{"formula": "AuAg2", "sg": "P-3m1", "xc": "r²SCAN", "remark": "doubtful", "density of states within about 0.4 eV of the Fermi energy [states/eV per atom]": 0.256}
{"formula": "monoclinic GaIn4Sb5", "sg": "Cm", "xc": "GGA-PBEsol", "density of states within about 0.4 eV of the Fermi energy [states/eV per atom]": 0.044}
{"formula": "rhombohedral N2Zr3", "sg": "R-3c", "case": "Sn incorporated on the Zr sublattice (Sn_Zr), 16.7% Sn doping", "xc": "GGA-PBE", "density of states within about 0.4 eV of the Fermi energy [states/eV per atom]": 0.394}
{"formula": "rhombohedral GeSi7", "sg": "R3", "case": "Al incorporated on the Si sublattice (Al_Si) (site 1 of 3), -1.5% biaxial strain in the (0001) plane (cubic {111}), 1 in 28 substituted", "xc": "GGA-PBE", "density of states within about 0.4 eV of the Fermi energy [states/eV per atom]": 0.137}